DFT results

crystal & system & theory & remark & net Bader charge of the chlorine atom in the ground state [e] & final-state Bader charge of Cl, including the core-hole charge [e] & ΔN$_{Bader}$ of the adsorbate (core-hole state minus ground state, overestimates charge transfer) \\
\hline
clean α-Al$_{2}$O$_{3}$(0001) slab & Cl atom (bonded to Si; one of 2 alike) of intact adsorbed SiHCl3, at a coverage of 0.73/nm² & r²SCAN on r²SCAN+rVV10 geometries & at best metastable, as a reacted form is lower; a bond of the surface opens & -0.72 & 0.03 & 0.14 \\